Relaxed structures from a DFT study of IrF6 adsorbed on Ir(211) precovered with 7.3 CO per nm²

They can include metastable forms and reference structures, such as a clean host or a free molecule. Learned potentials proposed many of the starting structures, and made any amorphous part.

A slab (C8F6Ir73O8, net moment 1.2 μB), relaxed in rev-vdW-DF2 with the first 36 atoms held:
95
Lattice="10.5678 0 0 -2.1136 10.3543 0 0 0 25" pbc="T T F"
Ir 9.511 0.863 6
Ir 7.397 2.589 6
Ir 5.284 4.314 6
Ir 3.17 6.04 6
Ir 1.057 7.766 6
Ir -1.057 9.492 6
Ir 3.523 0 6.788
Ir 1.409 1.726 6.788
Ir -0.705 3.451 6.788
Ir 7.75 5.177 6.788
Ir 5.636 6.903 6.788
Ir 3.523 8.629 6.788
Ir 5.988 0.863 7.575
Ir 3.875 2.589 7.575
Ir 1.761 4.314 7.575
Ir -0.352 6.04 7.575
Ir 8.102 7.766 7.575
Ir 5.988 9.492 7.575
Ir 0 0 8.363
Ir 8.454 1.726 8.363
Ir 6.341 3.451 8.363
Ir 4.227 5.177 8.363
Ir 2.114 6.903 8.363
Ir 0 8.629 8.363
Ir 2.466 0.863 9.151
Ir 0.352 2.589 9.151
Ir 8.806 4.314 9.151
Ir 6.693 6.04 9.151
Ir 4.579 7.766 9.151
Ir 2.466 9.492 9.151
Ir 7.045 0 9.938
Ir 4.932 1.726 9.938
Ir 2.818 3.451 9.938
Ir 0.705 5.177 9.938
Ir -1.409 6.903 9.938
Ir 7.045 8.629 9.938
Ir 9.504 0.859 10.708
Ir 7.391 2.572 10.708
Ir 5.268 4.299 10.704
Ir 3.16 6.032 10.708
Ir 1.051 7.752 10.704
Ir -1.073 9.475 10.705
Ir 1.398 1.714 11.493
Ir 9.85 3.438 11.508
Ir 7.74 5.163 11.479
Ir 5.626 6.893 11.476
Ir 3.519 8.608 11.499
Ir 1.394 10.337 11.498
Ir 5.989 0.852 12.303
Ir 3.87 2.59 12.305
Ir 1.746 4.31 12.297
Ir -0.35 6.022 12.306
Ir 8.102 7.772 12.296
Ir 5.985 9.485 12.295
Ir 8.447 1.717 13.052
Ir 6.322 3.458 13.07
Ir 4.241 5.175 13.074
Ir 2.103 6.905 13.063
Ir 0.001 8.624 13.064
Ir -2.1 10.347 13.06
Ir 2.466 0.86 13.801
Ir 6.677 6.034 13.762
Ir 2.464 9.48 13.806
Ir 0.325 2.54 13.963
Ir 8.74 4.276 13.973
Ir 4.558 7.709 13.966
Ir 4.915 1.697 14.538
Ir 7.065 0.032 14.593
Ir 2.859 3.495 14.59
Ir 0.746 5.225 14.601
Ir 9.128 6.888 14.599
Ir 7.079 8.663 14.589
C 8.113 3.875 15.675
F 1.98 0.266 15.829
C 0.018 2.146 15.756
C 4.322 7.255 15.755
F 2.028 8.879 15.845
C 7.13 0.43 16.422
C 3.362 3.689 16.384
C 1.072 5.566 16.413
C 7.364 9.057 16.398
C 8.992 6.721 16.465
F 4.558 1.262 16.583
O 7.705 3.654 16.73
O -0.196 1.951 16.869
O 4.217 6.976 16.866
Ir 1.231 10.116 17.198
O 7.224 0.711 17.534
O 3.71 3.876 17.465
O 1.306 5.809 17.514
O 7.571 9.331 17.497
O 8.84 6.532 17.589
F 0.082 8.702 17.72
F 2.544 0.964 18.408
F 2.556 9.586 18.428

A slab (C8F6Ir73O8), relaxed in rev-vdW-DF2 with the first 36 atoms held:
95
Lattice="10.5678 0 0 -2.1136 10.3543 0 0 0 25" pbc="T T F"
Ir 9.511 0.863 6
Ir 7.397 2.589 6
Ir 5.284 4.314 6
Ir 3.17 6.04 6
Ir 1.057 7.766 6
Ir -1.057 9.492 6
Ir 3.523 0 6.788
Ir 1.409 1.726 6.788
Ir -0.705 3.451 6.788
Ir 7.75 5.177 6.788
Ir 5.636 6.903 6.788
Ir 3.523 8.629 6.788
Ir 5.988 0.863 7.575
Ir 3.875 2.589 7.575
Ir 1.761 4.314 7.575
Ir -0.352 6.04 7.575
Ir 8.102 7.766 7.575
Ir 5.988 9.492 7.575
Ir 0 0 8.363
Ir 8.454 1.726 8.363
Ir 6.341 3.451 8.363
Ir 4.227 5.177 8.363
Ir 2.114 6.903 8.363
Ir 0 8.629 8.363
Ir 2.466 0.863 9.151
Ir 0.352 2.589 9.151
Ir 8.806 4.314 9.151
Ir 6.693 6.04 9.151
Ir 4.579 7.766 9.151
Ir 2.466 9.492 9.151
Ir 7.045 0 9.938
Ir 4.932 1.726 9.938
Ir 2.818 3.451 9.938
Ir 0.705 5.177 9.938
Ir -1.409 6.903 9.938
Ir 7.045 8.629 9.938
Ir 9.506 0.852 10.71
Ir 7.393 2.572 10.698
Ir 5.27 4.303 10.699
Ir 3.163 6.04 10.703
Ir 1.047 7.753 10.712
Ir -1.068 9.48 10.709
Ir 1.395 1.71 11.502
Ir 9.857 3.445 11.47
Ir 7.737 5.163 11.48
Ir 5.624 6.883 11.515
Ir 3.516 8.614 11.504
Ir 1.391 10.342 11.496
Ir 5.981 0.845 12.306
Ir 3.886 2.592 12.29
Ir 1.76 4.301 12.299
Ir -0.349 6.04 12.289
Ir 8.093 7.766 12.3
Ir 5.985 9.479 12.295
Ir 4.219 5.166 13.036
Ir 8.447 1.727 13.082
Ir 6.36 3.435 13.056
Ir 2.104 6.898 13.058
Ir -0.017 8.639 13.066
Ir -2.107 10.349 13.065
Ir 2.482 0.904 13.796
Ir 8.794 4.295 13.759
Ir 0.304 2.553 13.962
Ir 6.681 5.963 13.973
Ir 4.55 7.705 13.966
Ir 2.41 9.463 13.969
Ir 7.048 0.002 14.595
Ir 4.947 1.761 14.563
Ir 2.845 3.467 14.564
Ir 0.7 5.179 14.593
Ir -1.395 6.887 14.587
Ir 7.095 8.686 14.596
C -0.286 2.181 15.693
C 6.542 5.391 15.74
C 1.824 8.909 15.651
C 4.275 7.288 15.756
F 2.383 0.833 15.908
F 3.478 4.263 16.345
F 5.574 2.369 16.424
C 0.995 5.268 16.443
C 7.448 9.116 16.38
C 7.02 0.127 16.466
C -1.336 6.911 16.458
O 9.84 1.987 16.736
O 1.461 8.508 16.665
O 6.508 5.064 16.842
O 4.127 7.062 16.876
Ir 3.577 2.283 17.016
O 7.71 9.427 17.458
O 7.008 0.186 17.614
O 1.184 5.367 17.572
O -1.317 6.913 17.61
F 1.841 2.426 17.766
F 3.906 0.628 17.867
F 4.357 3.232 18.418

A slab (C8F6Ir73O8, net moment 1.2 μB), relaxed in rev-vdW-DF2 with the first 36 atoms held:
95
Lattice="10.5678 0 0 -2.1136 10.3543 0 0 0 25" pbc="T T F"
Ir 9.511 0.863 6
Ir 7.397 2.589 6
Ir 5.284 4.314 6
Ir 3.17 6.04 6
Ir 1.057 7.766 6
Ir -1.057 9.492 6
Ir 3.523 0 6.788
Ir 1.409 1.726 6.788
Ir -0.705 3.451 6.788
Ir 7.75 5.177 6.788
Ir 5.636 6.903 6.788
Ir 3.523 8.629 6.788
Ir 5.988 0.863 7.575
Ir 3.875 2.589 7.575
Ir 1.761 4.314 7.575
Ir -0.352 6.04 7.575
Ir 8.102 7.766 7.575
Ir 5.988 9.492 7.575
Ir 0 0 8.363
Ir 8.454 1.726 8.363
Ir 6.341 3.451 8.363
Ir 4.227 5.177 8.363
Ir 2.114 6.903 8.363
Ir 0 8.629 8.363
Ir 2.466 0.863 9.151
Ir 0.352 2.589 9.151
Ir 8.806 4.314 9.151
Ir 6.693 6.04 9.151
Ir 4.579 7.766 9.151
Ir 2.466 9.492 9.151
Ir 7.045 0 9.938
Ir 4.932 1.726 9.938
Ir 2.818 3.451 9.938
Ir 0.705 5.177 9.938
Ir -1.409 6.903 9.938
Ir 7.045 8.629 9.938
Ir 9.506 0.856 10.701
Ir 7.381 2.567 10.71
Ir 5.266 4.294 10.71
Ir 3.164 6.034 10.702
Ir 1.044 7.745 10.705
Ir -1.074 9.475 10.705
Ir 1.397 1.718 11.502
Ir 9.858 3.431 11.471
Ir 7.727 5.149 11.481
Ir 5.617 6.894 11.471
Ir 3.518 8.616 11.502
Ir 1.394 10.337 11.504
Ir 5.992 0.848 12.305
Ir 3.86 2.59 12.305
Ir 1.752 4.315 12.291
Ir -0.335 6.043 12.293
Ir 8.101 7.783 12.293
Ir 5.991 9.482 12.291
Ir 8.452 1.738 13.072
Ir 4.24 5.178 13.072
Ir 2.11 6.9 13.052
Ir 0 8.629 13.059
Ir 8.452 10.35 13.052
Ir 6.375 3.493 13.229
Ir 2.447 0.847 13.811
Ir 8.827 4.316 13.766
Ir 6.691 6.06 13.766
Ir 2.454 9.47 13.811
Ir 0.3 2.547 13.973
Ir 4.549 7.706 13.973
Ir 7.063 0.008 14.589
Ir 4.907 1.696 14.559
Ir 2.823 3.471 14.589
Ir 0.731 5.215 14.586
Ir 9.103 6.835 14.615
Ir 7.077 8.662 14.586
C 6.13 3.192 15.233
C -0.133 2.204 15.749
C 4.299 7.214 15.749
F 1.92 0.258 15.829
F 1.982 8.836 15.829
O 6.489 3.632 16.264
C 7.121 0.338 16.432
C 3.134 3.593 16.432
C 1.019 5.615 16.396
C 8.829 6.499 16.439
C 7.411 9.024 16.396
F 4.473 1.165 16.627
O -0.412 2.029 16.851
O 4.184 6.905 16.851
Ir 1.141 10.027 17.194
O 1.227 5.884 17.495
O 8.614 6.236 17.538
O 7.633 9.282 17.495
O 7.193 0.595 17.551
O 3.371 3.716 17.551
F -0.025 8.598 17.643
F 2.43 0.827 18.433
F 2.438 9.449 18.433

A slab (C8F6Ir73O8), relaxed in rev-vdW-DF2 with the first 36 atoms held:
95
Lattice="10.5678 0 0 -2.1136 10.3543 0 0 0 25" pbc="T T F"
Ir 9.511 0.863 6
Ir 7.397 2.589 6
Ir 5.284 4.314 6
Ir 3.17 6.04 6
Ir 1.057 7.766 6
Ir -1.057 9.492 6
Ir 3.523 0 6.788
Ir 1.409 1.726 6.788
Ir -0.705 3.451 6.788
Ir 7.75 5.177 6.788
Ir 5.636 6.903 6.788
Ir 3.523 8.629 6.788
Ir 5.988 0.863 7.575
Ir 3.875 2.589 7.575
Ir 1.761 4.314 7.575
Ir -0.352 6.04 7.575
Ir 8.102 7.766 7.575
Ir 5.988 9.492 7.575
Ir 0 0 8.363
Ir 8.454 1.726 8.363
Ir 6.341 3.451 8.363
Ir 4.227 5.177 8.363
Ir 2.114 6.903 8.363
Ir 0 8.629 8.363
Ir 2.466 0.863 9.151
Ir 0.352 2.589 9.151
Ir 8.806 4.314 9.151
Ir 6.693 6.04 9.151
Ir 4.579 7.766 9.151
Ir 2.466 9.492 9.151
Ir 7.045 0 9.938
Ir 4.932 1.726 9.938
Ir 2.818 3.451 9.938
Ir 0.705 5.177 9.938
Ir -1.409 6.903 9.938
Ir 7.045 8.629 9.938
Ir 9.497 0.853 10.703
Ir 7.391 2.581 10.704
Ir 5.279 4.302 10.707
Ir 3.156 6.031 10.711
Ir 1.051 7.759 10.709
Ir -1.065 9.473 10.703
Ir 1.4 1.71 11.467
Ir 9.845 3.451 11.467
Ir 7.739 5.155 11.519
Ir 5.62 6.886 11.512
Ir 3.513 8.616 11.507
Ir 1.394 10.337 11.496
Ir 5.978 0.845 12.299
Ir 3.887 2.588 12.293
Ir 1.761 4.326 12.292
Ir -0.368 6.036 12.296
Ir 8.09 7.758 12.301
Ir 5.979 9.489 12.299
Ir 4.217 5.166 13.043
Ir 0.005 0.015 13.068
Ir 8.47 1.712 13.074
Ir 6.339 3.426 13.067
Ir 2.101 6.902 13.063
Ir -0.023 8.63 13.062
Ir 0.357 2.588 13.745
Ir 2.448 0.894 13.768
Ir 8.798 4.23 13.982
Ir 6.665 5.992 13.955
Ir 4.55 7.733 13.953
Ir 2.395 9.461 13.979
Ir 4.945 1.74 14.534
Ir 7.06 0.036 14.601
Ir 2.783 3.402 14.571
Ir 0.735 5.199 14.593
Ir -1.394 6.912 14.599
Ir 7.115 8.718 14.597
C 8.673 3.59 15.729
C 6.371 5.46 15.715
C 1.835 9.065 15.709
F 1.995 0.814 15.819
C 4.236 7.38 15.753
F 3.494 4.113 16.33
C 7.549 9.38 16.293
C 1.111 5.504 16.406
C 7.044 0.319 16.451
C -1.373 7.003 16.468
F 4.639 1.65 16.614
O 8.598 3.198 16.807
O 6.227 5.128 16.808
O 1.486 8.814 16.776
O 4.056 7.198 16.875
Ir 2.754 2.299 17.096
O 7.872 9.845 17.295
F 0.955 2.904 17.411
O 1.378 5.78 17.489
O 7.056 0.486 17.59
O -1.375 7.046 17.619
F 2.371 0.807 18.166
F 3.396 3.224 18.596

A slab (C8F6Ir73O8, net moment 1.2 μB), relaxed in rev-vdW-DF2 with the first 36 atoms held:
95
Lattice="10.5678 0 0 -2.1136 10.3543 0 0 0 25" pbc="T T F"
Ir 9.511 0.863 6
Ir 7.397 2.589 6
Ir 5.284 4.314 6
Ir 3.17 6.04 6
Ir 1.057 7.766 6
Ir -1.057 9.492 6
Ir 3.523 0 6.788
Ir 1.409 1.726 6.788
Ir -0.705 3.451 6.788
Ir 7.75 5.177 6.788
Ir 5.636 6.903 6.788
Ir 3.523 8.629 6.788
Ir 5.988 0.863 7.575
Ir 3.875 2.589 7.575
Ir 1.761 4.314 7.575
Ir -0.352 6.04 7.575
Ir 8.102 7.766 7.575
Ir 5.988 9.492 7.575
Ir 0 0 8.363
Ir 8.454 1.726 8.363
Ir 6.341 3.451 8.363
Ir 4.227 5.177 8.363
Ir 2.114 6.903 8.363
Ir 0 8.629 8.363
Ir 2.466 0.863 9.151
Ir 0.352 2.589 9.151
Ir 8.806 4.314 9.151
Ir 6.693 6.04 9.151
Ir 4.579 7.766 9.151
Ir 2.466 9.492 9.151
Ir 7.045 0 9.938
Ir 4.932 1.726 9.938
Ir 2.818 3.451 9.938
Ir 0.705 5.177 9.938
Ir -1.409 6.903 9.938
Ir 7.045 8.629 9.938
Ir 9.5 0.851 10.703
Ir 7.384 2.576 10.707
Ir 5.277 4.304 10.71
Ir 3.161 6.026 10.71
Ir 1.048 7.753 10.704
Ir -1.067 9.478 10.701
Ir 1.403 1.715 11.473
Ir 9.846 3.447 11.471
Ir 7.74 5.154 11.517
Ir 5.623 6.889 11.504
Ir 3.515 8.614 11.493
Ir 1.396 10.333 11.494
Ir 5.986 0.857 12.305
Ir 3.875 2.588 12.303
Ir 1.754 4.322 12.289
Ir -0.36 6.04 12.302
Ir 8.085 7.758 12.301
Ir 5.986 9.478 12.3
Ir 4.221 5.173 13.05
Ir 0.009 0.008 13.075
Ir 8.47 1.715 13.071
Ir 6.335 3.429 13.056
Ir 2.098 6.917 13.062
Ir -0.011 8.627 13.064
Ir 2.439 0.872 13.803
Ir 0.35 2.563 13.757
Ir 2.452 9.491 13.798
Ir 8.811 4.237 13.977
Ir 6.655 5.993 13.954
Ir 4.534 7.738 13.968
Ir 4.899 1.699 14.541
Ir 7.056 0.034 14.591
Ir 2.812 3.46 14.584
Ir 0.747 5.198 14.59
Ir 9.157 6.903 14.603
Ir 7.103 8.707 14.599
C 8.7 3.603 15.721
C 6.29 5.394 15.676
C 4.138 7.361 15.747
F 1.939 8.932 15.828
F 1.927 0.385 15.855
C 7.506 9.311 16.325
C 7.083 0.38 16.433
C 3.154 3.598 16.421
C 0.978 5.553 16.416
C 8.965 6.818 16.468
F 4.54 1.29 16.59
O 6.092 5.007 16.743
O 8.663 3.222 16.808
O 3.93 7.124 16.854
Ir 1.177 10.169 17.201
O 7.797 9.749 17.349
O 3.387 3.753 17.537
O 1.152 5.784 17.53
O 7.152 0.617 17.557
O 8.763 6.668 17.591
F 0.021 8.76 17.719
F 2.521 1 18.444
F 2.497 9.591 18.415

A slab (C8Ir72O8), relaxed in rev-vdW-DF2 with the first 36 atoms held:
88
Lattice="10.5678 0 0 -2.1136 10.3543 0 0 0 25" pbc="T T F"
Ir 9.511 0.863 6
Ir 7.397 2.589 6
Ir 5.284 4.314 6
Ir 3.17 6.04 6
Ir 1.057 7.766 6
Ir -1.057 9.492 6
Ir 3.523 0 6.788
Ir 1.409 1.726 6.788
Ir -0.705 3.451 6.788
Ir 7.75 5.177 6.788
Ir 5.636 6.903 6.788
Ir 3.523 8.629 6.788
Ir 5.988 0.863 7.575
Ir 3.875 2.589 7.575
Ir 1.761 4.314 7.575
Ir -0.352 6.04 7.575
Ir 8.102 7.766 7.575
Ir 5.988 9.492 7.575
Ir 0 0 8.363
Ir 8.454 1.726 8.363
Ir 6.341 3.451 8.363
Ir 4.227 5.177 8.363
Ir 2.114 6.903 8.363
Ir 0 8.629 8.363
Ir 2.466 0.863 9.151
Ir 0.352 2.589 9.151
Ir 8.806 4.314 9.151
Ir 6.693 6.04 9.151
Ir 4.579 7.766 9.151
Ir 2.466 9.492 9.151
Ir 7.045 0 9.938
Ir 4.932 1.726 9.938
Ir 2.818 3.451 9.938
Ir 0.705 5.177 9.938
Ir -1.409 6.903 9.938
Ir 7.045 8.629 9.938
Ir 9.503 0.857 10.719
Ir 7.394 2.575 10.707
Ir 5.273 4.302 10.703
Ir 3.16 6.032 10.716
Ir 1.047 7.747 10.711
Ir -1.077 9.471 10.712
Ir 1.388 1.722 11.477
Ir 9.85 3.439 11.52
Ir 7.743 5.166 11.483
Ir 5.627 6.896 11.486
Ir 3.527 8.6 11.482
Ir 1.395 10.339 11.456
Ir 6 0.865 12.261
Ir 3.879 2.604 12.261
Ir 1.757 4.301 12.305
Ir -0.348 6.025 12.309
Ir 8.102 7.769 12.303
Ir 5.975 9.492 12.308
Ir 8.443 1.713 13.062
Ir 6.33 3.464 13.083
Ir 4.232 5.169 13.076
Ir 2.097 6.911 13.086
Ir 0.017 8.644 13.109
Ir -2.095 10.34 13.084
Ir 2.481 0.832 13.761
Ir 6.676 6.028 13.772
Ir 2.433 9.495 13.763
Ir 0.334 2.513 13.98
Ir 8.746 4.289 13.984
Ir 4.529 7.706 13.987
Ir 4.882 1.656 14.497
Ir 7 0.02 14.596
Ir 2.865 3.429 14.589
Ir 0.73 5.184 14.602
Ir -1.394 6.941 14.59
Ir 7.038 8.621 14.596
C 0.087 1.957 15.73
C 8.243 3.959 15.737
C 4.152 7.251 15.741
C 3.545 3.394 16.33
C 6.784 0.53 16.38
C 1.052 5.195 16.439
C -1.088 7.266 16.402
C 6.988 8.896 16.441
O -0.058 1.621 16.825
O 7.941 3.77 16.835
O 3.93 6.981 16.841
O 3.952 3.446 17.413
O 6.697 0.833 17.494
O -0.872 7.52 17.508
O 1.236 5.226 17.58
O 6.983 9.053 17.586
